Calculated properties

SiO2 on Si(001) (model 2), Si atom (bonded to 1 H at 1.48 Å, 1 O at 1.62 Å and 2 Si at 2.30 to 2.31 Å; bonded to the added H; 2.3 Å into the Si from the interface) at a regular Si-Si bond with added H (charge 0; spin moment 1 μB; 1.8 Å into the Si from the interface) in a stack / PBEsol ΔSCF on HSE06 geometries (remark: atoms' shifts narrowly missed their lab check; one small model of the interface; the mean of any spin-split line; atoms move off their sites; the passivant doesn't stay bonded at the defect; the named bond stays whole, and another breaks; the frozen core made Si's shifts 12% too large in test molecules) / binding-energy shift of the Si 2p photoemission line from its mean position in the defect-free Si interior: 0.56 eV